DFT results

crystal & symmetry & case & method & remark & result \\
\hline
a-TiO$_{2}$ with a surface OH coverage of 4.1 per nm² & - & MoCl5 adsorbed on a full inhibitor layer of bis(dimethylamino)dimethylsilane (bound by SiMe2(NMe2)2 + H* → SiC4H12N* + C2H7N; 2.0 per nm²), supercell area of 1.46 nm² & optB88-vdW//r2SCAN+rVV10 & not checked against measurements; one patch of a glass that a learned potential made; the adsorbed precursor is ionized, so this holds only at about one per cell & molecular adsorption energy (negative if bound) -1.03 eV \\
amorphous In-Zn mixed oxide with a molar In-to-Zn ratio of 1:1 & - & Zn atom (bonded to 4 O; 3.43 Å from the defect) at an O vacancy (charge 0; the missing O was bonded to 3 In and 1 Zn; nearest metals Zn at 1.8 Å, In at 2.0 Å, In at 2.5 Å, In at 2.7 Å and Zn at 2.8 Å) & r²SCAN & such values missed their lab check; a learned potential made the glass & quadrupole coupling C_Q of ⁶⁷Zn -27.7 MHz; field-gradient asymmetry η 0.78 \\
bcc molybdenum & - & vacancy-mediated ruthenium diffusion on the molybdenum sublattice, path: the lowest for long-range travel & PBEsol & a rival form or path lies close; this method missed its lab check & migration barrier at a hydrostatic volume change of -1.5% 1.183 eV; migration barrier at a hydrostatic volume change of +1.5% 1.195 eV; migration barrier at -2% biaxial strain in the (110) plane in the most favourable orientation 1.100 eV; migration barrier at +2% biaxial strain in the (110) plane in the most favourable orientation 1.065 eV; migration barrier at -1% strain under uniaxial stress along [100] in the most favourable orientation 1.173 eV; migration barrier at +1% strain under uniaxial stress along [100] in the most favourable orientation 1.171 eV \\
amorphous CaMgSi2O6 & - & reaction Mg-O + H2O → Mg-OH + H-O of one molecule with one Mg-O bond, at one 2.01 Å bond picked as typical, with the attacked Mg bonded to 6 O, and the leaving O to 1 Si, 2 Mg and 1 Ca at angles of 100°, 110° and 126° to the bond, at the transition state & r2SCAN+rVV10 & a learned potential made the glass; other bonds change too; the attacked bond doesn't fully break & imaginary wavenumber with the rest of the glass held still 520 cm-1; distance from the attacked Mg to the leaving O 2.06 Å; distance from the attacked Mg to the molecule's O 1.97 Å; distance from the molecule's O to the transferred H 2.85 Å; distance from the leaving O to the transferred H 0.98 Å \\
diamond cubic Si & Fd-3m & interstitial Zn, charge +1, 1 unpaired electron & HSE06 (partly with r2SCAN force constants) + T-matrix & not checked against measurements; leaves out scattering by the defect's spin or reorientation & resonant phonon-scattering frequency 2.6 THz \\
O⁻ production by DEA to gas-phase MoO$_{3}$ with MoO$_{2}$ as the neutral fragment & - & - & r2SCAN-D4//ωB97X-D3(BJ) & not checked against measurements & thermochemical threshold energy at 0 K 4.59 eV \\
amorphous In-Ga-Zn oxide (In:Ga:Zn = 1:3:6) & - & In atom (neighbours O at 2.09, 2.10, 2.11, 2.24, 2.30 and 2.31 Å; nearest metal Zn at 2.98 Å; 4.73 Å from the defect) at an O vacancy (charge +1; the missing O was bonded to 4 Zn; nearest metals Zn at 1.8 Å, Zn at 2.1 Å, Zn at 2.7 Å, Zn at 2.8 Å and Ga at 3.5 Å) & HSE06 on r2SCAN geometries & not checked against measurements; a learned potential made the glass; this method's Ga and In couplings were 30 to 70% too small in two measured radicals; the isotropic part lacks core polarization; this form is never the stable one in HSE06 & isotropic ¹¹⁵In hyperfine coupling 41.3 MHz; principal ¹¹⁵In hyperfine value (smallest in size) 40.7 MHz; principal ¹¹⁵In hyperfine value (middle in size) 40.8 MHz; principal ¹¹⁵In hyperfine value (largest in size) 42.6 MHz \\
free-standing (101) slab of nonpolar orthorhombic (Pbcn) HfO$_{2}$ with 7 cation layers & - & 4.9 x 5.7 x 5.2 Å reference cell for hkl, uncovered surfaces & HSE06 on r2SCAN+rVV10 geometries & not checked against measurements & surface energy (mean of both faces) 1.65 J/m2; energy relative to the bulk monoclinic (P21/c) phase 664.5 meV per cation; energy of the crystal that it was cut from relative to the bulk monoclinic (P21/c) phase 65.5 meV per cation; magnitude of the difference between its faces' vacuum levels 0.33 eV \\
the aqueous conversion of [Co(NH3)2(OH)(H2O)3]⁺ (octahedral, quartet) to [Co(NH3)2(OH)(H2O)2]⁺ (trigonal bipyramidal, quartet) & - & balanced by liquid water & ωB97M-V/SMD//B3LYP-D4 with no outer waters & not checked against measurements & standard Gibbs energy change at 25 °C -5.3 kJ/mol \\
amorphous oxide with a metal composition of In:Ga:Zn = 5:1:3 & - & O atom (bonded to 4 In at 2.10 to 2.36 Å), pristine, quenched model 3 & r²SCAN & such values missed their lab check; a learned potential made the glass & quadrupole coupling C_Q of ¹⁷O 2.80 MHz; field-gradient asymmetry η 0.85 \\
MnP-type RhSi(011) slab with one Ti-for-Si substitution 1.4 Å from its Si-terminated surface & - & cell edges b₀ < a₀ < c₀ & rev-vdW-DF2 & this method missed its lab check on pure metals & substitution energy (Ti taken from solid Ti, Si returned to solid Si) 0.97 eV; segregation energy (from the like site 4.2 Å deep, negative if this site is favored) -0.08 eV \\
perovskite SrTiO3 with 1 W for Ti and 1 Sr vacancy in 4 formula units & - & lowest arrangement found, stress-free, space group P1, pseudocubic axes a ≤ b ≤ c & PBEsol & not checked against measurements & lattice constant a 3.850 Å; lattice constant b 3.870 Å; lattice constant c 3.931 Å; volume per formula unit 58.57 Å³; mean bond angle at the anions that join octahedra 169.2 degrees; largest deviation of a cell angle from 90° 0.2 degrees \\
pair of neutral O and Se atoms in vacuum & - & ΔE = E$_{pair}$ − ΣE_atom, lowest electronic state identified & scalar-relativistic LDA & not checked against measurements & interaction energy (0.45 Å apart) 758.3 eV; interaction energy (0.5 Å apart) 555.6 eV; interaction energy (0.6 Å apart) 317.2 eV; interaction energy (0.7 Å apart) 190.1 eV; interaction energy (0.8 Å apart) 111.2 eV; interaction energy (0.9 Å apart) 61.90 eV \\
gas-phase dissociative electron attachment e⁻ + Zr(MeCp)2Me(OMe) → Zr(MeCp)Me(OMe)⁻ + MeCp & - & - & r2SCAN-D4//ωB97X-D3(BJ) & not checked against measurements & thermochemical threshold energy at 0 K 3.54 eV \\
rutile TiO$_{2}$ with 1 Ti replaced by Hf in a supercell of 8 formula units & - & commensurately strained (101) thin film on SnO$_{2}$, film space group P1, in the ideal rutile frame & PBEsol on r2SCAN+rVV10 geometries & not checked against measurements; for one orientation of the dopants & mean Born effective charge of Ti along a 5.44 e; mean Born effective charge of Ti along b 5.37 e; mean Born effective charge of Ti along c 7.24 e; mean Born effective charge of Hf along a 5.50 e; mean Born effective charge of Hf along b 5.85 e; mean Born effective charge of Hf along c 7.12 e \\
Cu & Fm-3m & randomly placed P atoms on Cu sites, 12.0 per 100 lattice sites & LDA on PBEsol geometries & - & density of states at the Fermi level 0.30 states/(eV atom) \\